Computed values

compound  system  method  remark  Arrhenius activation energy of the reaction from the adsorbed state (400 °C) [eV]  log10 of the rate constant of the reaction from the adsorbed state in s⁻¹ (400 °C)  log10 of the reverse rate constant in s⁻¹ (400 °C)  log10 of the reaction probability per collision (400 °C)
amorphous Al₂O₃ with 7.2 OH/nm²  reaction [C2H5O]* + MoF6 → F* + [C2H5O]MoF5 at a full inhibitor layer of ethanol (bound by EtOH + OH* → C2H5O* + H2O; 5.4 per nm²), less one molecule per cell,, lateral cell area 1.11 nm², under 10 Pa of gas  transition-state theory on rev-vdW-DF2//r2SCAN+rVV10  not checked against measurements; from a constrained structure, not a true saddle; one patch of a glass that a learned potential made; the slab has a lower form; with estimated vibrations  0.49  9.6  3.2  -4.1